{"compound": "W2SeS3", "space_group": "P-6m2", "method": "r2SCAN+rVV10", "maximum phonon wavenumber [cm-1]": 437, "DOS-weighted average phonon frequency ω_av [cm-1]": 260, "Debye temp. (from avg. phonon frequency) [K]": 499, "width of the widest forbidden frequency range between phonon bands [cm-1]": 0, "zero-point vibrational energy [meV atom⁻¹]": 48.3, "specific heat at constant volume at 298 K [J/g·K]": 0.238}
{"compound": "V4SrNa2O12", "space_group": "#125", "method": "r2SCAN", "maximum phonon wavenumber [cm-1]": 1019, "highest LO phonon frequency at Γ [cm-1]": 1014, "DOS-weighted average phonon frequency ω_av [cm-1]": 381, "Debye temp. (from avg. phonon frequency) [K]": 730, "width of the widest forbidden frequency range between phonon bands [cm-1]": 134, "zero-point vibrational energy [meV atom⁻¹]": 70.8}
{"compound": "Ga3Pt2", "space_group": "#164", "method": "r2SCAN", "maximum phonon wavenumber [cm-1]": 239, "DOS-weighted average phonon frequency ω_av [cm-1]": 131, "Debye temp. (from avg. phonon frequency) [K]": 252, "width of the widest forbidden frequency range between phonon bands [cm-1]": 26, "zero-point vibrational energy [meV atom⁻¹]": 24.4, "specific heat at constant volume at 298 K [J/g·K]": 0.200}
{"compound": "Cs2Te5", "space_group": "Cmcm", "method": "r2SCAN+rVV10", "maximum phonon wavenumber [cm-1]": 174, "highest LO phonon frequency at Γ [cm-1]": 172, "DOS-weighted average phonon frequency ω_av [cm-1]": 76, "Debye temp. (from avg. phonon frequency) [K]": 145, "width of the widest forbidden frequency range between phonon bands [cm-1]": 34, "zero-point vibrational energy [meV atom⁻¹]": 14.1}
{"compound": "TiCrYO5", "space_group": "#55", "method": "r2SCAN+U", "maximum phonon wavenumber [cm-1]": 886, "DOS-weighted average phonon frequency ω_av [cm-1]": 388, "Debye temp. (from avg. phonon frequency) [K]": 745, "width of the widest forbidden frequency range between phonon bands [cm-1]": 42, "zero-point vibrational energy [meV atom⁻¹]": 72.2, "specific heat at constant volume at 298 K [J/g·K]": 0.548}
{"compound": "HfCrCuS4", "space_group": "#74", "method": "r2SCAN", "remark": "may be too low, without LO-TO splitting", "maximum phonon wavenumber [cm-1]": 396}
{"compound": "Cr2AlMnSe6", "space_group": "#146", "method": "r2SCAN", "maximum phonon wavenumber [cm-1]": 279, "DOS-weighted average phonon frequency ω_av [cm-1]": 170, "Debye temp. (from avg. phonon frequency) [K]": 326, "width of the widest forbidden frequency range between phonon bands [cm-1]": 9, "zero-point vibrational energy [meV atom⁻¹]": 31.6, "specific heat at constant volume at 298 K [J/g·K]": 0.355}
{"compound": "MgSiAsP", "space_group": "Cc", "method": "r2SCAN", "maximum phonon wavenumber [cm-1]": 498, "highest LO phonon frequency at Γ [cm-1]": 498, "DOS-weighted average phonon frequency ω_av [cm-1]": 262, "Debye temp. (from avg. phonon frequency) [K]": 502, "width of the widest forbidden frequency range between phonon bands [cm-1]": 32, "zero-point vibrational energy [meV atom⁻¹]": 48.7}
{"compound": "CrLi2Cl4", "space_group": "#15", "method": "r2SCAN+U", "maximum phonon wavenumber [cm-1]": 386, "highest LO phonon frequency at Γ [cm-1]": 386, "DOS-weighted average phonon frequency ω_av [cm-1]": 195, "Debye temp. (from avg. phonon frequency) [K]": 373, "width of the widest forbidden frequency range between phonon bands [cm-1]": 0, "zero-point vibrational energy [meV atom⁻¹]": 36.2}
{"compound": "Ba7TiB6O18", "space_group": "#148", "method": "r2SCAN", "maximum phonon wavenumber [cm-1]": 1348, "highest LO phonon frequency at Γ [cm-1]": 1348, "DOS-weighted average phonon frequency ω_av [cm-1]": 446, "Debye temp. (from avg. phonon frequency) [K]": 855, "width of the widest forbidden frequency range between phonon bands [cm-1]": 175, "zero-point vibrational energy [meV atom⁻¹]": 82.9}
{"compound": "spinel Rh2MgO4", "space_group": "#227", "method": "r2SCAN", "maximum phonon wavenumber [cm-1]": 645, "highest LO phonon frequency at Γ [cm-1]": 645, "DOS-weighted average phonon frequency ω_av [cm-1]": 399, "Debye temp. (from avg. phonon frequency) [K]": 765, "width of the widest forbidden frequency range between phonon bands [cm-1]": 45, "zero-point vibrational energy [meV atom⁻¹]": 74.2}
{"compound": "baddeleyite-type TiO2", "space_group": "#14", "method": "r2SCAN", "maximum phonon wavenumber [cm-1]": 847, "highest LO phonon frequency at Γ [cm-1]": 847, "DOS-weighted average phonon frequency ω_av [cm-1]": 416, "Debye temp. (from avg. phonon frequency) [K]": 799, "width of the widest forbidden frequency range between phonon bands [cm-1]": 0, "zero-point vibrational energy [meV atom⁻¹]": 77.5, "measured": "TiO2 (tetragonal): Debye temperature 760 K (single crystal)"}
{"compound": "CaSeO3", "space_group": "#62", "method": "r2SCAN", "maximum phonon wavenumber [cm-1]": 821, "highest LO phonon frequency at Γ [cm-1]": 821, "DOS-weighted average phonon frequency ω_av [cm-1]": 340, "Debye temp. (from avg. phonon frequency) [K]": 653, "width of the widest forbidden frequency range between phonon bands [cm-1]": 173, "zero-point vibrational energy [meV atom⁻¹]": 63.3}
{"compound": "Cu2As", "space_group": "#129", "method": "r2SCAN", "maximum phonon wavenumber [cm-1]": 238, "DOS-weighted average phonon frequency ω_av [cm-1]": 133, "Debye temp. (from avg. phonon frequency) [K]": 256, "width of the widest forbidden frequency range between phonon bands [cm-1]": 0, "zero-point vibrational energy [meV atom⁻¹]": 24.8, "specific heat at constant volume at 298 K [J/g·K]": 0.356}
{"compound": "SnNi2Ti2Sb", "space_group": "#122", "method": "r2SCAN", "maximum phonon wavenumber [cm-1]": 263, "DOS-weighted average phonon frequency ω_av [cm-1]": 185, "Debye temp. (from avg. phonon frequency) [K]": 355, "width of the widest forbidden frequency range between phonon bands [cm-1]": 26, "zero-point vibrational energy [meV atom⁻¹]": 34.4, "specific heat at constant volume at 298 K [J/g·K]": 0.307}
{"compound": "Hg2Ca", "space_group": "#191", "method": "r2SCAN", "maximum phonon wavenumber [cm-1]": 203, "DOS-weighted average phonon frequency ω_av [cm-1]": 88, "Debye temp. (from avg. phonon frequency) [K]": 169, "width of the widest forbidden frequency range between phonon bands [cm-1]": 0, "zero-point vibrational energy [meV atom⁻¹]": 16.4, "specific heat at constant volume at 298 K [J/g·K]": 0.166}
{"compound": "TaGaMg2N4", "space_group": "#31", "method": "r2SCAN", "maximum phonon wavenumber [cm-1]": 852, "highest LO phonon frequency at Γ [cm-1]": 842, "DOS-weighted average phonon frequency ω_av [cm-1]": 412, "Debye temp. (from avg. phonon frequency) [K]": 790, "width of the widest forbidden frequency range between phonon bands [cm-1]": 57, "zero-point vibrational energy [meV atom⁻¹]": 76.6}
{"compound": "Y3ONSe2", "space_group": "C2/m", "method": "r2SCAN", "maximum phonon wavenumber [cm-1]": 673, "highest LO phonon frequency at Γ [cm-1]": 672, "DOS-weighted average phonon frequency ω_av [cm-1]": 238, "Debye temp. (from avg. phonon frequency) [K]": 457, "width of the widest forbidden frequency range between phonon bands [cm-1]": 61, "zero-point vibrational energy [meV atom⁻¹]": 44.3}
{"compound": "RuPdAg2F8", "space_group": "#2", "method": "r2SCAN", "maximum phonon wavenumber [cm-1]": 622, "highest LO phonon frequency at Γ [cm-1]": 618, "DOS-weighted average phonon frequency ω_av [cm-1]": 244, "Debye temp. (from avg. phonon frequency) [K]": 468, "width of the widest forbidden frequency range between phonon bands [cm-1]": 12, "zero-point vibrational energy [meV atom⁻¹]": 45.4}
{"compound": "AlCr4S8", "space_group": "F-43m", "method": "r2SCAN", "maximum phonon wavenumber [cm-1]": 441, "DOS-weighted average phonon frequency ω_av [cm-1]": 243, "Debye temp. (from avg. phonon frequency) [K]": 467, "width of the widest forbidden frequency range between phonon bands [cm-1]": 32, "zero-point vibrational energy [meV atom⁻¹]": 45.3, "specific heat at constant volume at 298 K [J/g·K]": 0.580}
{"compound": "GeP2", "space_group": "#55", "method": "r2SCAN+rVV10", "maximum phonon wavenumber [cm-1]": 438, "DOS-weighted average phonon frequency ω_av [cm-1]": 257, "Debye temp. (from avg. phonon frequency) [K]": 493, "width of the widest forbidden frequency range between phonon bands [cm-1]": 41, "zero-point vibrational energy [meV atom⁻¹]": 47.8, "specific heat at constant volume at 298 K [J/g·K]": 0.481}
{"compound": "Zn2CuCa2As3", "space_group": "#194", "method": "r2SCAN", "maximum phonon wavenumber [cm-1]": 252, "DOS-weighted average phonon frequency ω_av [cm-1]": 152, "Debye temp. (from avg. phonon frequency) [K]": 292, "width of the widest forbidden frequency range between phonon bands [cm-1]": 0, "zero-point vibrational energy [meV atom⁻¹]": 28.3, "specific heat at constant volume at 298 K [J/g·K]": 0.380}
{"compound": "CdPo", "space_group": "F-43m", "method": "r2SCAN+rVV10", "remark": "may be too low, without LO-TO splitting", "maximum phonon wavenumber [cm-1]": 137}
{"compound": "monoclinic SiAs", "method": "r2SCAN+rVV10", "maximum phonon wavenumber [cm-1]": 520, "DOS-weighted average phonon frequency ω_av [cm-1]": 255, "Debye temp. (from avg. phonon frequency) [K]": 490, "width of the widest forbidden frequency range between phonon bands [cm-1]": 51, "zero-point vibrational energy [meV atom⁻¹]": 47.5, "specific heat at constant volume at 298 K [J/g·K]": 0.417}
{"compound": "Cu2AgPSe4", "space_group": "#121", "method": "r2SCAN", "maximum phonon wavenumber [cm-1]": 384, "highest LO phonon frequency at Γ [cm-1]": 375, "DOS-weighted average phonon frequency ω_av [cm-1]": 153, "Debye temp. (from avg. phonon frequency) [K]": 294, "width of the widest forbidden frequency range between phonon bands [cm-1]": 148, "zero-point vibrational energy [meV atom⁻¹]": 28.5}
{"compound": "Mn4Be3Si3O12Se", "space_group": "#218", "method": "r2SCAN+U", "maximum phonon wavenumber [cm-1]": 1023, "DOS-weighted average phonon frequency ω_av [cm-1]": 474, "Debye temp. (from avg. phonon frequency) [K]": 909, "width of the widest forbidden frequency range between phonon bands [cm-1]": 89, "zero-point vibrational energy [meV atom⁻¹]": 88.1, "specific heat at constant volume at 298 K [J/g·K]": 0.624}
{"compound": "InCu2YO4", "space_group": "#164", "method": "r2SCAN", "maximum phonon wavenumber [cm-1]": 730, "DOS-weighted average phonon frequency ω_av [cm-1]": 305, "Debye temp. (from avg. phonon frequency) [K]": 585, "width of the widest forbidden frequency range between phonon bands [cm-1]": 110, "zero-point vibrational energy [meV atom⁻¹]": 56.7, "specific heat at constant volume at 298 K [J/g·K]": 0.409}
{"compound": "ScAu3O6", "space_group": "#2", "method": "r2SCAN", "maximum phonon wavenumber [cm-1]": 748, "highest LO phonon frequency at Γ [cm-1]": 744, "DOS-weighted average phonon frequency ω_av [cm-1]": 357, "Debye temp. (from avg. phonon frequency) [K]": 684, "width of the widest forbidden frequency range between phonon bands [cm-1]": 148, "zero-point vibrational energy [meV atom⁻¹]": 66.3}
{"compound": "BaB2S3O13", "space_group": "#62", "method": "r2SCAN", "maximum phonon wavenumber [cm-1]": 1380, "DOS-weighted average phonon frequency ω_av [cm-1]": 576, "Debye temp. (from avg. phonon frequency) [K]": 1106, "width of the widest forbidden frequency range between phonon bands [cm-1]": 35, "zero-point vibrational energy [meV atom⁻¹]": 107.2, "specific heat at constant volume at 298 K [J/g·K]": 0.592}
{"compound": "MnK6Se4", "space_group": "#186", "method": "r2SCAN+rVV10", "maximum phonon wavenumber [cm-1]": 220, "highest LO phonon frequency at Γ [cm-1]": 220, "DOS-weighted average phonon frequency ω_av [cm-1]": 116, "Debye temp. (from avg. phonon frequency) [K]": 222, "width of the widest forbidden frequency range between phonon bands [cm-1]": 13, "zero-point vibrational energy [meV atom⁻¹]": 21.5}
{"compound": "MnFe2Sb2P6O24", "space_group": "#148", "method": "r2SCAN+U", "maximum phonon wavenumber [cm-1]": 1287, "highest LO phonon frequency at Γ [cm-1]": 1283, "DOS-weighted average phonon frequency ω_av [cm-1]": 498, "Debye temp. (from avg. phonon frequency) [K]": 955, "width of the widest forbidden frequency range between phonon bands [cm-1]": 280, "zero-point vibrational energy [meV atom⁻¹]": 92.5}
{"compound": "Bi2Ni2HfMg", "space_group": "#122", "method": "r2SCAN", "remark": "may be too low, without LO-TO splitting", "maximum phonon wavenumber [cm-1]": 243}